First-principles data

pristine (100) surface of TiN, bis(ethylcyclopentadienyl)ruthenium adsorbed on a full inhibitor layer of 2,2,6,6-tetramethyl-3,5-heptanedione (enol) (bound by Hthd → C11H19O2* + ½ H2; 1.7 per nm²), 1.78 nm² surface unit cell, gas-phase pressure of 10 Pa by transition-state theory on rev-vdW-DF2//r²SCAN+rVV10 (remark: not checked against measurements; its electronic state is in doubt; with estimated vibrations) => log10 of the equilibrium fractional coverage of the molecular (non-dissociated) precursor state at 250 °C, ignoring its reactions -9.2
bare Ru(0001), TiBr4 adsorbed on a full inhibitor layer of aniline (bound by aniline → C6H6N* + ½ H2; 1.9 per nm²), less one molecule per cell,, 1.57 nm² cell, gas at 10 Pa by transition-state theory on r²SCAN+rVV10 (remark: not checked against measurements; a better pose may have been missed; with estimated vibrations) => log10 of the equilibrium fractional coverage of the molecular (non-dissociated) precursor state at 400 °C, ignoring its reactions -3.6
a-HfO2 (6.7 OH/nm²), diethylzinc adsorbed on a full inhibitor layer of aniline (bound by aniline + OH* → C6H6N* + H2O; 4.2 per nm²), less one molecule per cell,, 1.19 nm² surface unit cell, gas-phase pressure of 10 Pa by transition-state theory on optB88-vdW//r²SCAN+rVV10 (remark: not checked against measurements; one patch of a glass that a learned potential made; with estimated vibrations) => log10 of the equilibrium fractional coverage of the molecular (non-dissociated) precursor state at 250 °C, ignoring its reactions -5.9
amorphous SiO2 with 4.1 OH per nm², trimethylgallium adsorbed on a full inhibitor layer of (dimethylamino)trimethylsilane (bound by SiMe3(NMe2) + H* → SiC3H9* + C2H7N; 2.8 per nm²), 1.45 nm² cell, gas at 10 Pa by transition-state theory on HSE06-D3(BJ)//r²SCAN+rVV10 (remark: not checked against measurements; one patch of a glass that a learned potential made; the slab has a lower form; with estimated vibrations) => log10 of the equilibrium fractional coverage of the molecular (non-dissociated) precursor state at 250 °C, ignoring its reactions -7.7
pristine Ta(110), MoF6 adsorbed, 1.23 nm² surface unit cell, gas-phase pressure of 10 Pa by transition-state theory on r²SCAN+rVV10 (remark: the adsorbed molecule has a nearly broken bond) => log10 of the equilibrium fractional coverage of the molecular (non-dissociated) precursor state at 250 °C, ignoring its reactions 0.0
pristine Cu(100), tricarbonyl(trimethylenemethane)ruthenium adsorbed on a full inhibitor layer of (dimethylamino)trimethylsilane (bound by SiMe3(NMe2) → SiC5H14N* + ½ H2; 2.0 per nm²), 1.01 nm² surface unit cell, gas-phase pressure of 10 Pa by transition-state theory on r²SCAN+rVV10 (remark: not checked against measurements; with estimated vibrations) => log10 of the equilibrium fractional coverage of the molecular (non-dissociated) precursor state at 250 °C, ignoring its reactions -8.9
pristine W(110), HfCl4 adsorbed on a full inhibitor layer of (3-aminopropyl)triethoxysilane (bound by APTES → SiC7H18NO2* + C2H5O*; 1.3 per nm²), 1.48 nm² surface unit cell, gas-phase pressure of 10 Pa by transition-state theory on optB88-vdW//r²SCAN+rVV10 (remark: not checked against measurements; the adsorbed precursor has a lower state, perhaps behind a barrier; the reference layer relaxed to a lower form; with estimated vibrations) => log10 of the equilibrium fractional coverage of the molecular (non-dissociated) precursor state at 250 °C, ignoring its reactions -7.3
non-crystalline Si3N4 with 4.3 surface NH2 and 4.3 surface NH per square nanometer, tetrakis(dimethylamido)hafnium adsorbed on a full inhibitor layer of phenol (bound by phenol → C6H5O* + H*; 1.7 per nm²), less one molecule per cell,, 1.16 nm² surface unit cell, gas-phase pressure of 10 Pa by transition-state theory on optB88-vdW//r²SCAN+rVV10 (remark: not checked against measurements; one patch of a glass that a learned potential made; the slab has a lower form; with estimated vibrations) => log10 of the equilibrium fractional coverage of the molecular (non-dissociated) precursor state at 250 °C, ignoring its reactions -6.3